indium [P63/mmc, hexagonal]
functional: WC
remark: doubtful
density of electronic states g(E) within roughly 0.2 eV on either side of the Fermi level: 0.456 states/eV per atom
Fermi velocity averaged over the Fermi surface: 10.33 10⁵ m/s

Ag1 Al3 Cu1 [P3m1, trigonal], point defect Pb(Ag), 1 in 6
functional: WC
density of electronic states g(E) within roughly 0.4 eV on either side of the Fermi level: 0.299 states/eV per atom